Computed values

r2SCAN+rVV10 gives Ruddlesden-Popper Sr₅Ti₄O₁₃ with 1 Sr replaced by Ca per 2 formula units (stress-free P1 structure) (remark: not checked against measurements) a mean bond distance around Sr of 2.707 angstrom, a shortest Sr–ligand distance of 2.425 angstrom, a Sr-site ECoN of 10.6, a maximum displacement of strontium atoms from their ideal sites of 0.05 angstrom, a mean bond distance around Ca of 2.520 angstrom and a shortest Ca–ligand distance of 2.415 angstrom. r2SCAN+rVV10 predicts that Ruddlesden-Popper-type Sr₄Zr₃O₁₀ ((001) layer biaxially strained by 0%, P21/c space group) (remark: not checked against measurements; the Ruddlesden-Popper cell can't hold tilts that may lower it) has a mean bond distance around Sr of 2.636 angstrom, a shortest Sr–ligand distance of 2.430 angstrom, a Sr-site ECoN of 7, a maximum displacement of strontium atoms from their ideal sites of 0.19 angstrom, a mean bond distance around Zr of 2.095 angstrom and a shortest Zr–ligand distance of 2.082 angstrom.